First-principles data

| Formula | System | Theory | Remark | Result |
|---|---|---|---|---|
| bare α-Al2O3(0001) | recoil ejection of O from the surface, kick along the outward normal to the O atom, which has 3 O-Al bonds to the surface and lies 0.14 Å below the highest atom, 1.37 nm² cell at 0 K | DFT-r2SCAN | not checked against measurements | frozen-geometry removal energy E_rem of neutral O 9.41 eV |
| am-InGaZnO4 | O atom (bonded to 2 Ga and 1 Zn; 3.46 Å from the defect) at an O vacancy (charge 0; the missing O was bonded to 1 Ga and 2 Zn; nearest metals Zn at 1.6 Å, Ga at 1.7 Å, Zn at 1.8 Å, Zn at 2.7 Å and Zn at 3.3 Å) | HSE06 on r2SCAN geometries | such values missed their lab check; a learned potential made the glass | ¹⁷O quadrupolar coupling constant C_Q 4.82 MHz |